Within HISS, interstitial H near the interface of Al2O3 on In0.5Ga0.5As(110) (8.0 Å into the In0.5Ga0.5As from interface 2, the lower (110) face of In0.5Ga0.5As against Al2O3, bonded to 1 As at charge +1, bonded to 1 Ga at charge -1, Fermi level at the VBM of In0.5Ga0.5As, against H2 molecules) (remark: one site in one model; its depth differs with its charge; not checked against measurements) is found to have a defect formation energy in charge state +1 of 0.51 eV and a defect formation energy in charge state -1 of 2.22 eV.
hydrogen atom on ruthenium (0001) at a Me-amd precoverage of 3.1 per nm² (1.59 nm² cell, Me-amd: N,N'-dimethylacetamidinate) was studied in r²SCAN+rVV10//rev-vdW-DF2 (remark: the same calculation in rev-vdW-DF2 missed its lab check on clean surfaces), where its formation energy E_f with respect to gaseous H₂ equals -0.70 eV.
F_i defect in amorphous Ga-Zn oxide, cation ratio Ga:Zn = 1:1 (site where it relaxes to a fluoride ion in the -1 charge state, d(F–Zn) = 2.01, 2.03, 2.43 Å, EF = EC, μ_F = ½E(F₂)) was studied in HSE06 (relaxed in HSE06) (remark: a learned potential made the glass; not checked against measurements; one site in one model; includes a lasting rearrangement of the glass), where its formation energy in charge state -1 equals -4.22 eV.
NH₂NH(ads) on N(CH₃)₂-precovered Mo(110) with a N(CH₃)₂ areal density of 2.7 × 10^14 cm⁻² (1.12 nm² of surface per periodic cell) was studied in optB88-vdW//rev-vdW-DF2 (remark: the same calculation in rev-vdW-DF2 missed its lab check on clean surfaces), where its formation energy with NH₃(g) and H₂(g) as reference states equals -0.19 eV and its ΔΔE_ads vs. clean surface (positive = weaker binding) equals 0.21 eV.
Within HISS, an oxygen vacancy near the a-Al₂O₃/β-Ga₂O₃(-201) interface (3.3 Å into the β-Ga2O3 from interface 1, at a site bonded to 3 Ga, Fermi level at the VBM of β-Ga2O3, against O2 molecules) (remark: one site in one model; not checked against measurements) is found to have a defect formation energy in charge state +2 of -2.38 eV, a defect formation energy in charge state +1 of 1.53 eV and a defect formation energy in charge state 0 of 5.13 eV.
hydrogen at an interstitial site near the junction of orthorhombic-phase Hf₀.₅Zr₀.₅O₂(100) and amorphous Al₂O₃ (0.2 Å into the orthorhombic Hf0.5Zr0.5O2 from interface 2, bonded to 1 O at charge +1, bonded to 1 Al at charge -1, Fermi level at the VBM of orthorhombic Hf0.5Zr0.5O2, against H2 molecules) was studied in r2SCAN (remark: one site in one model; the H stays a proton, with its electrons on the stack's own atoms; not checked against measurements), where its defect formation energy in charge state 0 equals 2.09 eV.
Within r²SCAN+rVV10//rev-vdW-DF2, CH3C(CH)O adsorbed on Al-terminated NiAl(100) (remark: the same calculation in rev-vdW-DF2 missed its lab check) is found to have a ΔEf (vs. CH₄(g), H₂O(g), H₂(g)) of 1.14 eV.
Within HSE06, an O vacancy near the interface of Hf0.5Zr0.5O2/SiO2 on Si(001) (2.1 Å into the amorphous SiO2 from interface 2, the first interface of SiO2 with Hf0.5Zr0.5O2, at a site bonded to 2 Si, Fermi level at the VBM of Si, against O2 molecules) (remark: one site in one model; includes a wider rearrangement of the stack; not checked against measurements) is found to have a defect formation energy in charge state +2 of 5.32 eV.
Within RPBE//rev-vdW-DF2, SiH2CH3 adsorbed on Ni-terminated δ-Ni2Si(100) (axes b < a < c) precovered with 5.7 CO per nm² (1.05 nm² cell) (remark: the same calculation in rev-vdW-DF2 missed its lab check on clean surfaces; the layer rearranges into a higher form than its reference, and a lower one may exist) is found to have a ΔEf (vs. CH₄(g), SiH₄(g), H₂(g)) of 0.03 eV and a ΔΔE_ads vs. clean surface (positive = weaker binding) of 0.96 eV.
Within r²SCAN+rVV10//rev-vdW-DF2, C₂H₅ on Rh(111) in the presence of preadsorbed acac (1.9 ligands/nm²) (1.57 nm² cell, acac: acetylacetonate) (remark: the same calculation in rev-vdW-DF2 missed its lab check on clean surfaces; the slab's lower magnetic state isn't used) is found to have a formation energy with CH₄(g) and H₂(g) as reference states of 0.90 eV.
Within HISS, Ge on Si's site near the interface of SiO2 on Si0.75Ge0.25(001) strained to Si (1.8 Å into the amorphous SiO2 from interface 2, at a site bonded to 4 O, Fermi level at the VBM of Si0.75Ge0.25, against Ge and Si) (remark: one site in one model; not checked against measurements) is found to have a defect formation energy in charge state 0 of 3.48 eV.
CHCHCHCHC on Al/Cu-terminated η2-CuAl(001) (axis setting b < c < a) was studied in optB88-vdW//rev-vdW-DF2 (remark: the same calculation in rev-vdW-DF2 missed its lab check), where its formation energy with CH₄(g) and H₂(g) as reference states equals 5.93 eV.
Within HISS, N on O's site near the interface of SiO2 on the polar faces of 4H-SiC (0.9 Å into the amorphous SiO2 from interface 1, the Si face, (0001), of 4H-SiC against SiO2, at a site bonded to 2 Si, Fermi level at the VBM of 4H-SiC, against N2 molecules and O2 molecules) (remark: one site in one model; its rebonding leaves an atom further out short of a bond; not checked against measurements) is found to have a defect formation energy in charge state +1 of 5.30 eV.
Sn_Ga near the a-HfO₂/a-InGa₃Zn₂O₈ interface (0.4 Å into the amorphous InGa3Zn2O8 from interface 2, at a site bonded to 4 O, Fermi level at the VBM of amorphous InGa3Zn2O8, against grey Sn and α-Ga) was studied in HSE06 (remark: one site in one model; a hybrid's energy for a metal is a doubtful reference; not checked against measurements), where its defect formation energy in charge state +1 equals -0.66 eV and its defect formation energy in charge state 0 equals 2.73 eV.
Within HSE06, O vacancy in amorphous In–Mg–Zn–O with a cation ratio In:Mg:Zn of 3:1:2 (mean over sites, Fermi level at the conduction band minimum, against ½O₂) (remark: a learned potential made the glass; not checked against measurements; some of its traps are shallow in r2SCAN, and may ionise in a larger cell) is found to have a formation energy in charge state 0 of 3.19 eV.
Within r2SCAN, V_N near the Si₄O₅N₂/Si(001) interface (3.0 Å inside amorphous Si₄O₅N₂ from interface 2, site with 3 bonds to Si, EF set at EV of Si, exchange with N₂ molecules) (remark: one site in one model; the defect moves or rebonds away from this site; its rebonding leaves an atom further out short of a bond; not checked against measurements) is found to have a defect formation energy in charge state 0 of 3.43 eV and a defect formation energy in charge state -1 of 3.80 eV.
Within HSE06, O_i near the interfaces of ZrO₂ with a SiO₂ interlayer on Si(001) (2.4 Å into the amorphous SiO2 from interface 3, the second interface of SiO2 with ZrO2, bonded to 2 Si at charge 0, bonded to 2 Si at charge -2, Fermi level at the VBM of Si, against O2 molecules) (remark: one site in one model; the defect moves or rebonds away from this site; not converged with the cell's size; not checked against measurements) is found to have a defect formation energy in charge state -1 of 0.70 eV.
Within HISS, V_In near the HfO₂/In-terminated InAs(001) interface (1.0 Å into the InAs from interface 2, the lower cation-terminated (001) face of InAs against HfO2, at a site bonded to 2 As + 2 O, Fermi level at the VBM of InAs, against tetragonal In) (remark: one site in one model; the defect moves or rebonds away from this site; a hybrid's energy for a metal is a doubtful reference; not checked against measurements) is found to have a defect formation energy in charge state +3 of 0.37 eV, a defect formation energy in charge state +2 of 1.09 eV, a defect formation energy in charge state +1 of 1.37 eV, a defect formation energy in charge state 0 of 2.53 eV and a defect formation energy in charge state -1 of 3.43 eV.
CHCNH on Al/Cu-terminated θ-CuAl₂(101) was studied in rev-vdW-DF2 (remark: this method missed its lab check), where its ΔEf (vs. CH₄(g), NH₃(g), H₂(g)) equals 2.99 eV.
Within HSE06, Zn on Hf's site near the interface of amorphous HfO2 on amorphous InGaZn4O7 (1.7 Å into the amorphous HfO2 from interface 1, at a site bonded to 7 O, Fermi level at the VBM of amorphous InGaZn4O7, against hcp Zn and hcp Hf) (remark: one site in one model; a hybrid's energy for a metal is a doubtful reference; not checked against measurements) is found to have a defect formation energy in charge state -2 of 11.83 eV.
Within HSE06, Hf on Si's site near the interface of SiO2 on Si(001) (model 3) (1.7 Å into the amorphous SiO2 from interface 2, at a site bonded to 4 O, Fermi level at the VBM of Si, against hcp Hf and Si) (remark: one site in one model; a hybrid's energy for a metal is a doubtful reference; not checked against measurements) is found to have a defect formation energy in charge state 0 of -1.16 eV.
interstitial K near the interface of HfO2/SiO2 on Si(001) (model 2) (3.2 Å into the amorphous SiO2 from interface 4, the lower (001) face of Si against SiO2, bonded to 5 O at charge +1, Fermi level at the VBM of Si, against bcc K) was studied in r2SCAN (remark: one site in one model; not checked against measurements), where its defect formation energy in charge state +1 equals -2.79 eV.
Within r²SCAN+rVV10//rev-vdW-DF2, CH3C(CH2)O adsorbed on W(110) (remark: the same calculation in rev-vdW-DF2 missed its lab check) is found to have a ΔEf (vs. CH₄(g), H₂O(g), H₂(g)) of 0.99 eV.
Within RPBE on r²SCAN geometries, a neutral Mo vacancy in Mo3Si in Pm-3n (remark: not checked against measurements) is found to have an E_form vs. elemental bulk Mo of 2.03 eV.
Within HISS, interstitial H near the interface of SiO2 on relaxed Si0.25Ge0.75(001) (1.2 Å into the amorphous SiO2 from interface 2, bonded to 1 Ge at charge +1, bonded to 1 Si at charge -1, Fermi level at the VBM of Si0.25Ge0.75, against H2 molecules) (remark: one site in one model; not checked against measurements) is found to have a defect formation energy in charge state +1 of 0.93 eV.
an interstitial N2 molecule in amorphous Ga-Zn oxide (Ga:Zn = 1:2) (at a site beside a void where it rests at charge 0 as an N2 molecule, with N bonded to Zn at 2.42 Å, and N bonded to no metal, Fermi level at the conduction band minimum, against N2 gas) was studied in DD-PBE0 (remark: a learned potential made the glass; not checked against measurements; without dispersion; one site in one model), where its formation energy in charge state 0 equals 0.96 eV.
IrO(hfac) adsorbed on the Ir(100) surface (hfac: hexafluoroacetylacetonate) was studied in optB88-vdW//rev-vdW-DF2 (remark: the same calculation in rev-vdW-DF2 missed its lab check), where its formation energy (reference states: Ir(s), H₂O(g), CH₄(g), HF(g), H₂(g)) equals 8.80 eV.
an O vacancy near the o-HfO₂(100)/a-Al₂O₃ interface (4.6 Å into the orthorhombic HfO2 from interface 2, at a site bonded to 3 Hf, Fermi level at the VBM of orthorhombic HfO2, against O2 molecules) was studied in r2SCAN (remark: one site in one model; not checked against measurements), where its defect formation energy in charge state +2 equals 0.72 eV, its defect formation energy in charge state +1 equals 3.54 eV, its defect formation energy in charge state 0 equals 6.90 eV, its defect formation energy in charge state -1 equals 11.49 eV and its defect formation energy in charge state -2 equals 15.85 eV.
N on O's site near the interface of amorphous Al2O3 on amorphous InGaZnO4 (1.4 Å into the amorphous Al2O3 from interface 2, at a site bonded to 3 Al, Fermi level at the VBM of amorphous InGaZnO4, against N2 molecules and O2 molecules) was studied in HSE06 (remark: one site in one model; not converged with the cell's size; not checked against measurements), where its defect formation energy in charge state +2 equals 3.41 eV.
Within optB88-vdW//rev-vdW-DF2, Al(CH₂CHCH₂) on Al-terminated Ni₂Al₃(10-11) (remark: the same calculation in rev-vdW-DF2 missed its lab check) is found to have a formation energy with Al(s), CH₄(g) and H₂(g) as reference states of 2.03 eV.
interstitial O near the interface of SiO2 on Si3N4 (0.5 Å into the amorphous SiO2 from interface 2, bonded to 2 Si at charge +2, bonded to 2 Si at charge -2, Fermi level at the VBM of amorphous Si3N4, against O2 molecules) was studied in r2SCAN (remark: one site in one model; its depth differs with its charge; not checked against measurements), where its defect formation energy in charge state -2 equals 1.87 eV.
Within RPBE//rev-vdW-DF2, atomic O adsorbed on Ru/Si-terminated CsCl-type RuSi(110) precovered with 12.3 O per nm² (0.97 nm² of surface per periodic cell) (remark: the same calculation in rev-vdW-DF2 missed its lab check on clean surfaces; the surface itself rearranges; the layer rearranges into a higher form than its reference, and a lower one may exist; the layer has a lower arrangement that the search missed; the search may have missed a lower arrangement of the layer; may include a further rebuilding of the surface) is found to have a formation energy with H₂O(g) and H₂(g) as reference states of 0.05 eV and a ΔΔE_ads vs. clean surface (positive = weaker binding) of -0.21 eV.